First-principles data

With r²SCAN, we obtain for ordered Sr0.5Ca0.5CO3 (Pmc21, #26) a bulk modulus B_0 of 76 GPa.
With r2SCAN+rVV10, we obtain for F4 H2 Np1 (P2/m, #10) a m*_h,b of 2.8 m_e and an effective hole mass parallel to a of 9.0 m_e.
With r²SCAN, we obtain for Nb1 Pd6 Zn1 (P4/mmm, #123) a Nb 4d electron count per atom (filled states) of 3.9, a Nb 4d-band center vs. E_F (occupied states) of -3.23 eV, a Pd 4d electron count per atom (filled states) of 9.3, a Pd 4d-band center vs. E_F (occupied states) of -2.94 eV, a Zn 3d electron count per atom (filled states) of 10 and a Zn 3d-band center vs. E_F (occupied states) of -6.95 eV.
With r²SCAN, we obtain for Pd2 Zn3 (R-3m, #166) a Pd-4d N(E_F) per eV per Pd atom of 0.11 and a Zn-3d N(E_F) per eV per Zn atom of 0.005.
With r2SCAN+rVV10, we obtain for RbLiSm2S4 (Cmcm) an electron m* (∥ a) of 0.29 m_e, a conduction-band effective mass along b of 0.76 m_e and an electron mass parallel to the c-axis of 1.8 m_e.
With r²SCAN, we obtain for P1 Ru1 Zn1 (Pnma, #62) an EFG V_zz (Ru) of 1.87 ×10²¹ V/m², an electric field gradient asymmetry η at the ruthenium nucleus of 0.36, a Ru quadrupolar coupling magnitude of 20.7 MHz, a highest-frequency Ru NQR line of 6.07 MHz, an EFG V_zz (Zn) of -2.47 ×10²¹ V/m² and an electric field gradient asymmetry η at the zinc nucleus of 0.41.
With r2SCAN+rVV10, we obtain for Te1 Zr1 (P4/nmm, #129) a Zr 4d electron count per atom (filled states) of 3.2, a Zr 4d-band center vs. E_F (occupied states) of -2.62 eV, a Te 5s electron count per atom (filled states) of 1.7, a Te 5s-band center vs. E_F (occupied states) of -12.45 eV, a Te 5p electron count per atom (filled states) of 4.3 and a Te 5p-band center vs. E_F (occupied states) of -4.18 eV.
With r²SCAN, we obtain for C3 N3 Sn2 Ti8 (P-3m1, #164) a bulk modulus B_0 of 198 GPa.
Calculations on SrRhO3 (Cmcm) with r²SCAN yield a Sr-4d N(E_F) per eV per Sr atom of 0.016, a Rh-4d N(E_F) per eV per Rh atom of 0.71 and an O-2p N(E_F) per eV per O atom of 0.20.
With r²SCAN, we obtain for Mg1 Sr1 Zn2 (Pnma, #62) a single-crystal elastic constant C44 of 21.7 GPa, a single-crystal elastic constant C55 of 15.5 GPa and a single-crystal elastic constant C66 of 28.1 GPa.
With r²SCAN, we obtain for YZr2Co3 (P4/mmm) an EFG V_zz (Y) of -5.57 ×10²¹ V/m², an electric field gradient asymmetry η at the yttrium nucleus of 0.00, an EFG V_zz (Zr) of 2.14 ×10²¹ V/m², an electric field gradient asymmetry η at the zirconium nucleus of 0.00, a Zr quadrupolar coupling magnitude of 9.12 MHz and a highest-frequency Zr NQR line of 2.74 MHz.
Calculations on Al1 Pd2 Sr1 (P63/mmc, #194) with r²SCAN yield an Im ε_inter at ħω = 0.5 eV of 49, an Im ε_inter at ħω = 0.75 eV of 18, an Im ε_inter at ħω = 1 eV of 16, an Im ε_inter at ħω = 1.25 eV of 7.6, an Im ε_inter at ħω = 1.5 eV of 4.9 and an Im ε_inter at ħω = 2 eV of 4.4.
With r²SCAN, we obtain for Ag5 Cl2 P1 S4 (Amm2, #38) a band center ε_3p − E_VBM of occupied Cl states of -3.00 eV.
With r2SCAN+rVV10, we obtain for Hf1 Sb1 Te4 (C2/m, #12) a theoretical bandgap of 0.00 eV.
Calculations on Er1 Tl3 (Pm-3m, #221) with r²SCAN yield a bulk modulus B_0 of 56 GPa.
Calculations on Br1 Sb1 Sr1 (P21/m, #11) with HSE06 yield a bandgap calculated with spin–orbit coupling (SOC) of 0.17 eV.
Calculations on Au1 F6 Hf1 (I4/mmm, #139) with HSE06 yield a maximum absolute site-projected moment within Au spheres of 0.64 Bohr magnetons.
With r²SCAN, we obtain for NiCuGe (P4/nmm) a Cu–Ge nearest-neighbor distance of 2.41 Å and a Ni–Ge nearest-neighbor distance of 2.42 Å.
With r²SCAN, we obtain for V3PtC (Imma) a V–C nearest-neighbor distance of 1.98 Å and a V–Pt nearest-neighbor distance of 2.79 Å.
With r²SCAN, we obtain for ZrMnZn11 (C2/m) a plasma frequency ω_p of 2.85 eV, a root-mean-square Fermi velocity of 4.37 ×10⁵ m/s, an interconnect figure of merit ρλ of 28.5 ×10⁻¹⁶ Ω m², a min. plasma freq. of 2.26 eV, a plasma frequency along the direction where it is highest of 3.64 eV and a resistivity–mean free path product along the best axis of 18.8 ×10⁻¹⁶ Ω m².
With r2SCAN+U+rVV10, we obtain for Cu2PdBr8 (C2/m) a Cu–Br nearest-neighbor distance of 2.35 Å, a nearest-neighbour spacing d(Br–Br) of 2.45 Å and a Pd–Br nearest-neighbor distance of 2.49 Å.
Calculations on Be1 Se2 Zn1 (Cm, #8) with r²SCAN yield a single-crystal elastic constant C44 of 47.8 GPa, a single-crystal elastic constant C55 of 42.5 GPa, a single-crystal elastic constant C66 of 31.8 GPa, a single-crystal elastic constant C15 of 4.0 GPa, a single-crystal elastic constant C25 of 9.6 GPa and a single-crystal elastic constant C35 of -14.4 GPa.
With r²SCAN, we obtain for LaNiAl6 (P4/mmm) a reflectance at 450 nm of 58 %, a reflectance at 550 nm of 56 %, a reflectance at 633 nm of 56 % and a reflectance at 650 nm of 56 %.
With r2SCAN+rVV10, we obtain for O1 Sb2 Se2 (C2/m, #12) a bulk modulus B_0 of 30 GPa.